Simulation summary

crystal & space group & functional & formation energy per atom [eV atom⁻¹] \\
\hline
RbK2Au3Sb2 & R-3m, No. 166 & r2SCAN+rVV10 & -0.52 \\
Nb9Mo7 & Pm-3m, No. 221 & r2SCAN & -0.11 \\
C5H9Al3FN2O12P3 & P-1 & r2SCAN+rVV10 & -1.64 \\
YAg2SnS4 & I-4m2 & r2SCAN & -0.92 \\
MnCu7 & Fm-3m, No. 225 & r2SCAN & 0.01 \\
Na2Tl2P2Se6 & C2/m, No. 12 & r2SCAN+rVV10 & -0.55 \\
NaNdP4O12 & P21/c & r2SCAN & -2.64 \\
RbPdCr2O8 & P-3 & r2SCAN & -1.59 \\
Sr2SnS3 & Immm & r2SCAN+rVV10 & -1.78 \\
Ti2FeRh2CuAl2 & P-4m2 & r2SCAN & -0.70 \\
La4Au5Zn3 & Pm, No. 6 & r2SCAN & -0.77 \\
Ho3In5 & Cmcm, No. 63 & r2SCAN & -0.59 \\